According to DFT (PBEsol), the Sn$_2$CuCo(10$\bar{1}$0) surface (P$\bar{3}$m1, #164) (film thickness 6.9 Å) has an average nearest-neighbor distance of 2.495 Å, a film thickness measured between the outermost atomic centers of 5.338 Å and a shortest interatomic distance of 2.486 Å. According to DFT (PBE), the half-Heusler SnAuLu(110) surface (film thickness 9.4 Å) has an average nearest-neighbor distance of 2.847 Å, a film thickness measured between the outermost atomic centers of 7.556 Å and a shortest interatomic distance of 2.781 Å. At the DFT (PBE) level, the MnNbP(010) surface (Pnma, #62) (film thickness 5.4 Å) shows an average nearest-neighbor distance of 2.413 Å, a film thickness measured between the outermost atomic centers of 3.738 Å and a shortest interatomic distance of 2.360 Å. According to r2SCAN meta-GGA, the wolframite-type zinc tungsten oxide(001) surface (film thickness 12.3 Å) has an average nearest-neighbor distance of 1.856 Å, a film thickness measured between the outermost atomic centers of 11.95 Å and a shortest interatomic distance of 1.765 Å. According to rev-vdW-DF2, a nanosheet of Ta$_2$Te (P4/nmm, #129) (number of layers: 1) has an average nearest-neighbor distance of 2.882 Å, an out-of-plane distance between the outermost atoms of 7.729 Å and a length of lattice vector a of 3.448 Å. At the DFT (PBE) level, the InYP$_2$(11$\bar{2}$0) surface (R$\bar{3}$m, #166) (film thickness 4.0 Å) shows an average nearest-neighbor distance of 2.584 Å, a film thickness measured between the outermost atomic centers of 2.334 Å and a shortest interatomic distance of 2.551 Å. At the PBE+D3(BJ) level, an isolated sheet of MnC₂O₆ (P2₁/c) (number of layers: 2) shows an average nearest-neighbor distance of 1.360 Å, an out-of-plane distance between the outermost atoms of 7.523 Å and a mean interlayer d-spacing of 4.897 Å. At the DFT (PBEsol) level, the GaInTe$_2$(11$\bar{2}$0) surface (R$\bar{3}$m, #166) (film thickness 4.2 Å) shows an average nearest-neighbor distance of 2.788 Å, a film thickness measured between the outermost atomic centers of 2.630 Å and a shortest interatomic distance of 2.667 Å. At the DFT (PBE) level, the (001) surface of Ta2Mo (Fmmm) (6.8 Å film) shows an average nearest-neighbor distance of 2.706 Å, a film thickness measured between the outermost atomic centers of 4.333 Å and a shortest interatomic distance of 2.706 Å. At the DFT (PBEsol) level, a film with its surfaces parallel to the (100) planes of NiPdGe$_2$ (thickness: approx. 9 Å, indexing: ordered cell, substitution: Ir for outermost Ni) shows an average nearest-neighbor distance of 2.416 Å, an out-of-plane distance between the outermost atoms of 7.171 Å and a nearest-neighbour distance from a substitution site to the rest of the slab of 2.379 Å. At the DFT (PBE) level, the Pb$_2$PF(11$\bar{2}$0) surface (R$\bar{3}$m, #166) (film thickness 4.2 Å) shows an average nearest-neighbor distance of 2.459 Å, a film thickness measured between the outermost atomic centers of 2.405 Å and a shortest interatomic distance of 2.368 Å. According to DFT (PBE), the (100) surface of SnGeO4 (P-421m) (9.3 Å film) has an average nearest-neighbor distance of 1.915 Å, a film thickness measured between the outermost atomic centers of 9.133 Å and a shortest interatomic distance of 1.822 Å. According to DFT (PBEsol), the sodium iron arsenide(100) surface (P4/nmm, #129) (film thickness 7.7 Å) (remark: doubtful) has an average nearest-neighbor distance of 2.462 Å, a film thickness measured between the outermost atomic centers of 6.847 Å and a shortest interatomic distance of 2.243 Å. According to DFT (PBEsol), the (010) surface of PtPdGe2 (Pmc21) (12.3 Å film) has an average nearest-neighbor distance of 2.465 Å, a film thickness measured between the outermost atomic centers of 10.95 Å and a shortest interatomic distance of 2.430 Å. According to DFT (PBEsol), the AgAl$_3$(111) surface (Pm$\bar{3}$m, #221) (film thickness 7.0 Å) has an average nearest-neighbor distance of 2.845 Å, a film thickness measured between the outermost atomic centers of 4.748 Å and a shortest interatomic distance of 2.838 Å. According to DFT (PBE), the delta-hafnium mononitride(110) surface (film thickness 9.6 Å) has an average nearest-neighbor distance of 2.207 Å, a film thickness measured between the outermost atomic centers of 7.898 Å and a shortest interatomic distance of 2.148 Å. According to DFT (PBE), the HfTi$_2$CN$_2$(010) surface (Immm, #71) (film thickness 4.4 Å) has an average nearest-neighbor distance of 2.120 Å, a film thickness measured between the outermost atomic centers of 2.280 Å and a shortest interatomic distance of 2.094 Å. According to r2SCAN meta-GGA, the Ti$_4$ZrN$_5$(001) surface (Immm, #71) (film thickness 15.2 Å) has an average nearest-neighbor distance of 2.076 Å, a film thickness measured between the outermost atomic centers of 13.67 Å and a shortest interatomic distance of 1.987 Å. According to DFT (PBE), the (010) surface of TaNb2C3 (Immm) (6.7 Å film) has an average nearest-neighbor distance of 2.166 Å, a film thickness measured between the outermost atomic centers of 4.657 Å and a shortest interatomic distance of 2.086 Å. According to DFT (PBE), a sheet of Ga6TeS5 has an average nearest-neighbor distance of 2.404 Å, an out-of-plane distance between the outermost atoms of 5.001 Å, a length of lattice vector a of 6.442 Å, an average distance from S to its 3 nearest neighbors of 2.382 Å and an average distance from Te to its 3 nearest neighbors of 2.655 Å. According to r2SCAN meta-GGA, the (001) surface of RuAs (Pnma) (12.7 Å film) has an average nearest-neighbor distance of 2.449 Å, a film thickness measured between the outermost atomic centers of 11.77 Å and a shortest interatomic distance of 2.413 Å. At the DFT (PBE) level, the (010) surface of LaLuO3 (P21/m) (5.6 Å film) shows an average nearest-neighbor distance of 2.178 Å, a film thickness measured between the outermost atomic centers of 4.208 Å and a shortest interatomic distance of 2.098 Å. At the DFT (PBEsol) level, the rocksalt caesium chloride(001) surface (Fm$\bar{3}$m, #225) (film thickness 13.8 Å) shows an average nearest-neighbor distance of 3.409 Å, a film thickness measured between the outermost atomic centers of 10.31 Å and a shortest interatomic distance of 3.405 Å. According to DFT (PBEsol), the Sn$_2$Sb$_2$SeTe$_4$(010) surface (Cm, #8) (film thickness 6.1 Å) has an average nearest-neighbor distance of 2.797 Å, a film thickness measured between the outermost atomic centers of 3.750 Å and a shortest interatomic distance of 2.698 Å.